Simulation summary

crystal, case, theory, remark, result
amorphous Si90Ba10 oxynitride with 55% N, -, r²SCAN+rVV10, a learned potential made the glass, specific heat capacity in the harmonic approximation at 500 K 0.799 J/g·K; specific heat capacity in the harmonic approximation at 600 K 0.853 J/g·K
a-Si4N2O5, "Cu interstitial, averaged over sites", HSE, this method missed its lab check in oxides; a learned potential made the glass; HSE06 spreads holes too much in silica; only 1 of 6 sites gave a value, "E_t − E_V, vertical transition +1 → 0 5.40 eV; vertical trap depth below the conduction band edge for q = +1 → 0 0.54 eV"
a-SrTiO3, "N incorporated on the O site, averaged over sites", HSE, this method failed its lab check; a learned potential made the glass, (+1/0) level relative to the valence band maximum 2.63 eV; (+1/0) level's depth below the conduction band minimum 2.18 eV; (0/−1) level relative to the valence band maximum 2.05 eV; (0/−1) level's depth below the conduction band minimum 2.76 eV; (+1/−1) level relative to the valence band maximum 2.34 eV; (+1/−1) level's depth below the conduction band minimum 2.47 eV
a-Si32.7Y9.2O15.7N42.4, -, r²SCAN+rVV10, a learned potential made the glass, mass per unit volume 3.569 g/cm3; Young's modulus 180.229 GPa; average cation coordination number 4.592; average bond length d_avg 1.947 Å; formation energy relative to the pure elements -1.753 eV atom⁻¹